Computed values

When CdSnPSb (R3m) (at 6 GPa) is calculated with PW91, the volume is 28.6 A^3/atom.